First-principles data

formula & case & theory & remark & tilt of the tails from the surface normal [degrees] \\
\hline
clean rutile SnO2(110) & ordered monolayer of the phosphonic acid C6H6F9O3P (R-PO(OH)2 → RPO3H* + H*, R = 1H,1H,2H,2H-perfluorohexyl, H* on a surface anion), 2.33 molecules per nm², 1 per cell & rev-vdW-DF2 & this kind of calculation missed its lab check; sensitive to the slab's thickness; such tilts were far too large; protons moved, so the layer isn't quite the equation's product & 62 \\
clean RuAl(110) & ordered monolayer of the phosphonic acid C11H25O4P (R-PO(OH)2 → RPO3H* + ½ H2, R = 11-hydroxyundecyl), 3.99 molecules per nm², 1 per cell & rev-vdW-DF2 & this kind of calculation missed its lab check; r2SCAN+rVV10's magnetism here may be an artefact; such tilts were far too large & 46 \\
clean rutile TiO2(110) & ordered monolayer of the thiol C7H8S (R-SH → RS* + H*, R = benzyl, H* on a surface anion), 2.61 molecules per nm², 1 per cell & rev-vdW-DF2 & this kind of calculation missed its lab check; sensitive to the slab's thickness; such tilts were far too large & 59 \\
clean Ni(111) & ordered monolayer of the amine C8H19N (R-NH2 → RNH2*, R = octyl), 4.81 molecules per nm², 1 per cell & rev-vdW-DF2 & this kind of calculation missed its lab check; such tilts were far too large & 32 \\